DFT results

Compound & Symmetry & Method & Cell volume per atom [Å³ per atom] \\
\hline
MgSc2Pd3 & P4/mmm & r2SCAN & 17 \\